DFT results

When BaBi2O6 (P-31m) (start: r²SCAN) is calculated with G0W0 from r²SCAN, the lowest direct r2SCAN+G0W0 bandgap is 3.40 eV and the r2SCAN-based G0W0 direct–fundamental gap difference is 0.06 eV. When BaBi2O6 (P-31m) is measured, the optical gap is 2.6 eV (diffuse reflectance).

We ran DFT (r2SCAN) on BaYCuS3 (Cmcm, No. 63) and found that its lowest formation energy of an AB + BA antisite defect pair is 2.67 eV.